Computed values

Q: What does HSE06 ΔSCF on r²SCAN+rVV10 geometries give for a surface Zr atom (bonded to 6 O; 1.3 Å below the adsorbate-free surface's top heavy atom) beside the adsorbed product of the step OH* + aniline → NHPh* + H2O on hydroxylated monoclinic ZrO2(-111), with 4.5 bridging OH per nm² (coverage 0.75 per nm²) (remark: its lab check passed, but had no case like this; the product may have lower forms; less sure for a transition metal in a compound)?
A: The Zr 3d5/2 core-level shift with respect to the substrate line is 0.42 eV.

Q: What does r²SCAN ΔSCF on r²SCAN+rVV10 geometries give for a Zr atom (bonded to 4 Cl, and to 2 O of the surface) of intact adsorbed ZrCl4 on HfO2(-111) (monoclinic, clean surface) (coverage 0.76 per nm²) (remark: not checked against measurements; partly dissociated, with a bond stretched by over 18%; less sure for a transition metal in a compound)?
A: The ΔBE(Zr 3d5/2) vs. gas-phase ZrCl4 (reference Zr bonded to 4 Cl) is -1.82 eV, the initial-state contribution to the Zr 3d5/2 core-level shift relative to Zr bonded to 4 Cl in gas-phase ZrCl4 is -0.53 eV and the final-state component ΔE_final of the Zr 3d5/2 shift from Zr bonded to 4 Cl in ZrCl4 gas is -1.29 eV.

Task: estimate the HSE06 ΔSCF on r²SCAN+rVV10 geometries result for a Zr atom (in C12H34N4Zr; bonded to 4 N, and to O of the surface) of reacted Zr(NEtMe)4 (turned into C12H34N4Zr (with H2 from the slab, on O)) on amorphous SiO2 with 4.1 OH groups/nm² (coverage 0.69 per nm²) (remark: not checked against measurements; one small patch, and a learned potential made the glass; the surface is metastable, as it has a lower form; other products may be lower; less sure for a transition metal in a compound).
Answer: core-level Zr 3d5/2 binding-energy shift (relative to Zr bonded to 4 N in gaseous Zr(NEtMe)4) 1.90 eV

Q: What does PBEsol ΔSCF on r²SCAN+rVV10 geometries give for a Zr atom (bonded to 4 Cl and H) of intact adsorbed ZrCl4 on H-terminated Si(100)-(2×1) (one H per dimer atom) (coverage 0.85 per nm²) (remark: not checked against measurements; less sure, as electrons probably drifted into a level that the hole pulls down; less sure for a transition metal in a compound)?
A: The ΔBE(Zr 3d5/2) vs. gas-phase ZrCl4 (reference Zr bonded to 4 Cl) is -1.93 eV.

Task: estimate the HSE06 ΔSCF on r²SCAN+rVV10 geometries result for a Zr atom (bonded to 4 Cl, and to 3 O of the surface) of intact adsorbed ZrCl4 on (0001)-oriented α-Al2O3 with its surface hydroxylated to 15.3 bridging OH per nm² (coverage 0.73 per nm²) (remark: not checked against measurements; less sure for a transition metal in a compound).
Answer: ΔBE(Zr 3d5/2) vs. gas-phase ZrCl4 (reference Zr bonded to 4 Cl) -2.86 eV